Simulation summary

RPA@r²SCAN predicts that BaIrTe (P-6m2, hexagonal) has an enthalpy of formation of -0.73 eV/atom.